Task: estimate the PET-MAD-S 1.6 (machine-learned potential) result for the (10-10) facet of Pb2CdSTe2 in #164 (film thickness 11.3 Å).
Answer: surface energy γ 0.34 J/m^2

Q: What does r²SCAN+SOC give for the (100) facet of MgZn2SSe2 in #119 (film thickness 9.9 Å) (remark: doubtful: it includes the strain energy of another functional's geometry)?
A: The surface energy γ is 0.48 J/m^2.

Q: What does r²SCAN give for the (110) facet of HgPb2Br4 in #12 (film thickness 4.2 Å)?
A: The surface energy γ is 0.12 J/m^2.

Q: What does SevenNet-0 (machine-learned potential) give for the (100) facet of NpRu2Si2 in #139 (film thickness 6.2 Å)?
A: The surface energy γ is 1.61 J/m^2.

Task: estimate the HSE result for the (110) facet of Y3NbRu4 in #123 (film thickness 9.3 Å) (remark: doubtful: it includes the strain energy of another functional's geometry).
Answer: surface energy γ 1.84 J/m^2

Task: estimate the LDA result for the (010) facet of ordered Ge2.5Si1.5C in #44 (film thickness 7.3 Å) (remark: doubtful: it includes the strain energy of another functional's geometry).
Answer: surface energy γ 1.03 J/m^2

Task: estimate the HISS result for the (110) facet of V5Cr4Zn in #123 (film thickness 4.1 Å) (remark: doubtful: it includes the strain energy of another functional's geometry).
Answer: surface energy γ 2.97 J/m^2

Task: estimate the GGA-PBEsol result for the (110) surface of Ta2NbWC4 in P4mm (6.6 Å film).
Answer: surface energy γ 1.72 J/m^2

Task: estimate the HSE12s result for the (101) facet of CaFe2Si2 in #139 (film thickness 7.2 Å) (remark: doubtful: it includes the strain energy of another functional's geometry).
Answer: surface energy γ 1.51 J/m^2

Q: What does r²SCAN+SOC give for the (010) facet of SnSi3C in #44 (film thickness 5.6 Å)?
A: The surface energy γ is 1.34 J/m^2.

Q: What does GGA-PBEsol give for the (001) facet of BaTeSe2 in #15 (film thickness 7.2 Å)?
A: The surface energy γ is 0.27 J/m^2.

Task: estimate the HSE result for the (001) facet of In2SnBr2I2 in #12 (film thickness 15.0 Å).
Answer: surface energy γ 0.09 J/m^2

Task: estimate the GGA-PBEsol result for the (10-10) facet of Zr3RhGa5 in #189 (film thickness 22.9 Å).
Answer: surface energy γ 1.67 J/m^2

Task: estimate the HSE result for the (100) surface of BaMgAuGa2 in Imm2 (6.7 Å film) (remark: doubtful: it includes the strain energy of another functional's geometry).
Answer: surface energy γ 0.81 J/m^2

Q: What does LDA give for the (010) facet of ordered BaSn0.5Ge0.5 in #38 (film thickness 5.2 Å)?
A: The surface energy γ is 0.79 J/m^2.

Task: estimate the SCAN result for the (100) facet of AlSiP3 in #62 (film thickness 8.8 Å) (remark: doubtful: it includes the strain energy of another functional's geometry).
Answer: surface energy γ 0.81 J/m^2